{"formula": "AlN", "case": "Al vacancy neighboring B on the Al site, charge -2, spin 1/2, about C1 symmetry, nucleus: B with 4 N at 1.59 to 1.68 Å, part of the defect, 1.59 Å from the atom with the most spin", "xc": "HSE06", "remark": "in a test radical the isotropic part was over 25% off the all-electron value", "isotropic ¹¹B hyperfine coupling a [MHz]": -23.4, "axial ¹¹B hyperfine coupling b (A∥ = a + 2b) [MHz]": 2.78}
{"formula": "GaN", "case": "N self-interstitial neighboring B on the Ga site, charge +2, spin 1/2, about Cs symmetry, nucleus: B with 3 N at 1.45 to 1.47 Å, part of the defect, 1.45 Å from the atom with the most spin", "xc": "DD-PBE0 on HSE06 geometries", "isotropic ¹¹B hyperfine coupling a [MHz]": -19.1, "axial ¹¹B hyperfine coupling b (A∥ = a + 2b) [MHz]": 2.41, "quadrupole coupling eQVzz/h of ¹¹B [MHz]": 4.11, "net spin on the atom (in its Voronoi cell) [electrons]": -0.007}
{"formula": "BN", "sg": "F-43m", "case": "vacancy of B next to a vacancy of N, charge -1, spin 1/2, about Cs symmetry, nucleus: B with 4 N at 1.47 to 1.59 Å, 3.05 Å from the atom with the most spin, mean of 2 alike", "xc": "DD-PBE0 on HSE06 geometries", "isotropic ¹¹B hyperfine coupling a [MHz]": -3.71, "axial ¹¹B hyperfine coupling b (A∥ = a + 2b) [MHz]": 0.76, "quadrupole coupling eQVzz/h of ¹¹B [MHz]": -1.29, "net spin on the atom (in its Voronoi cell) [electrons]": -0.002}
{"formula": "alpha-quartz SiO2", "sg": "P3221", "case": "B on the Si site, charge +1, spin 1, about C2 symmetry, nucleus: B with 4 O at 1.41 to 1.47 Å, part of the defect, 1.47 Å from the atom with the most spin", "xc": "DD-PBE0 on HSE06 geometries", "remark": "a lower, rearranged state exists; HSE06, which gave the structure, may spread the hole too far", "isotropic ¹¹B hyperfine coupling a [MHz]": -21.7, "axial ¹¹B hyperfine coupling b (A∥ = a + 2b) [MHz]": 1.19, "quadrupole coupling eQVzz/h of ¹¹B [MHz]": -1.02, "net spin on the atom (in its Voronoi cell) [electrons]": -0.042}
{"formula": "Si", "case": "substitutional N dopant neighboring a substitutional B dopant, charge -1, spin 1/2, about C3v symmetry, nucleus: B with 3 Si at 2.01 Å, part of the defect and with the most spin", "xc": "DD-PBE0 on HSE06 geometries", "remark": "sensitive to the k-mesh", "isotropic ¹¹B hyperfine coupling a [MHz]": 32.5, "axial ¹¹B hyperfine coupling b (A∥ = a + 2b) [MHz]": 17.9, "quadrupole coupling eQVzz/h of ¹¹B [MHz]": 2.70, "net spin on the atom (in its Voronoi cell) [electrons]": 0.350}